Simulation summary

Formula  Functional  Relative permittivity εr (electronic contribution, averaged over directions)  experiment
NaCl-type MgSe  r2SCAN meta-GGA  5.759  electronic permittivity 5.9 (rock salt)